DFT results

Task: estimate the r2SCAN meta-GGA result for LuZrO<sub>3</sub>F in P2<sub>1</sub>.
Answer: K<sub>0</sub> 182 GPa

Q: What does r2SCAN meta-GGA give for Au<sub>4</sub>ZnGa<sub>7</sub> in P-43m?
A: The formation enthalpy is -0.2 eV per atom.

Q: What does r2SCAN meta-GGA give for Ba<sub>3</sub>Sn<sub>3</sub>Bi<sub>4</sub> in Pm?
A: The volume is 40 A^3/atom.

Q: What does r2SCAN+U give for CoV2O5 in C2/c?
A: The magnetic moment per atom is 0.6 Bohr magnetons per atom.

Task: estimate the r2SCAN meta-GGA result for PmUSn<sub>3</sub> in P-4m2 (remark: 4f moments left out).
Answer: magnetic moment per atom 0.0 Bohr magnetons per atom

Q: What does r2SCAN meta-GGA give for Ba<sub>2</sub>BiNbO<sub>6</sub>(111) in Fm-3m?
A: The surface energy γ is 0.6 J/m2.

Q: What does r2SCAN meta-GGA give for CoMnFeCrN<sub>4</sub> in P3m1?
A: The volume is 9 A^3/atom.

Task: estimate the r2SCAN meta-GGA result for Co<sub>6</sub>B in Cmcm.
Answer: mass density 8.64 g/cm^3, energy above the convex hull of competing phases 67 meV per atom, cohesive energy (E<sub>coh</sub>) 4.95 eV per atom and density of states at the Fermi energy 0.85 per eV per atom

Task: estimate the r2SCAN+U result for orthorhombic perovskite ScVO<sub>3</sub>.
Answer: K<sub>0</sub> 202 GPa

Q: What does HSE06 hybrid DFT give for MoSiO<sub>5</sub> in P4/n?
A: The calculated lowest direct bandgap is 3.88 eV.

Q: What does r2SCAN meta-GGA give for CaTh2Sc in R-3m?
A: The mass density is 7.19 g/cm^3, the energy above the convex hull of competing phases is 142 meV per atom, the cohesive energy (E<sub>coh</sub>) is 4.36 eV per atom and the density of states at the Fermi energy is 1.55 per eV per atom.

Task: estimate the r2SCAN meta-GGA result for Ac<sub>2</sub>Fe<sub>3</sub>Si<sub>4</sub> in Cmcm.
Answer: calculated energy band gap 0.0 eV

Task: estimate the r2SCAN+rVV10 result for YTaF8 in P21/c.
Answer: mass density 5.54 g/cm^3, energy above the convex hull of competing phases -13 meV per atom and cohesive energy (E<sub>coh</sub>) 5.90 eV per atom

Q: What does r2SCAN meta-GGA give for Y<sub>2</sub>CrC<sub>2</sub>(010) in Pnma?
A: The surface energy γ is 1.3 J/m2.

Q: What does r2SCAN+rVV10 give for TeO in P4<sub>2</sub>/mnm?
A: The mass density is 4.85 g/cm^3, the energy above the convex hull of competing phases is 163 meV per atom, the cohesive energy (E<sub>coh</sub>) is 3.35 eV per atom and the density of states at the Fermi energy is 0.23 per eV per atom.
Experiment gives TeO (amorphous) a density of 5.68 g/cm³.

Q: What does DFT (PBEsol) give for MgNi<sub>3</sub>Pd<sub>4</sub> in P4/mmm (remark: the magnetic order is undecided)?
A: The magnetic moment per atom is 0.3 Bohr magnetons per atom.